When a (10-10) film of Y2RhGa3 (with a thickness of about 14 Å, orientation given in the ordered crystal's own axes) is calculated with HSEsol, the electron work function is 3.16 eV.
We ran HISS on a V8Sn(101) slab in I4/mmm, no. 139 (8.6 Å slab) and found that its electron work function is 3.66 eV.
When a ZrIrP(10-10) slab in P-62m, no. 189 (16.6 Å slab) is calculated with HSE06 hybrid DFT, the electron work function is 3.25 eV.
When a sheet of TaSnS4 in C2/m, no. 12 (2L) is calculated with rev-vdW-DF2 (remark: doubtful), the electron work function is 5.96 eV.
We ran HSE06 hybrid DFT on a Sc4PtCu2Al(11-20) slab in R-3m, no. 166 (9.2 Å slab) and found that its electron work function is 3.63 eV.
When a La2Sc2Ge2N(100) slab in I4/mmm, no. 139 (10.9 Å slab) is calculated with HSE06 hybrid DFT, the electron work function is 3.10 eV.
When a Sc3RhAl3Si2(10-10) slab in P-62m, no. 189 (22.8 Å slab) is calculated with DFT (PBEsol), the electron work function is 3.49 eV.
We ran r2SCAN meta-GGA on the (11-20) surface of SrMgAgZn in R3m (7.0 Å film) and found that its electron work function is 3.28 eV.